Simulation summary

Crystal; Symmetry; Case; Theory; Net spin moment of the cell [μB]; Largest spin moment on one atom [μB]
MgCd2ZnO4; #8; nitrogen on the oxygen site (site 6 of 8), 6.25% N doping; PBEsol; 1; 0.528